Computed values

| Crystal | System | Theory | Remark | ²⁷Al isotropic hyperfine coupling constant [MHz] | ²⁷Al dipolar hyperfine coupling b (A∥ = a_iso + 2b) [MHz] |
|---|---|---|---|---|---|
| AlN (aluminum nitride) | W(Al), charge +1, spin 1, about C3v symmetry, nucleus: Al with 4 N at 1.86 to 1.92 Å, 2.96 Å from the atom with the most spin, mean of 3 alike | hybrid DFT (HSE06) | the isotropic part lacks core polarization | 17.7 | 0.86 |